DFT results

compound & space group & case & theory & net spin moment of the cell [μB] & largest spin moment on one atom [μB] \\
\hline
Li2AgTlCl6 & #146 & Ge_Tl, on 1 of 4 sublattice sites & PBEsol & 0.927 & 0.209 \\
AuGaSe$_2$ & P4$_2$/m, #84 & substitutional P impurity at the Se site (P$_\text{Se}$), substitution level 1/16 & MS0 & 1 & 0.293 \\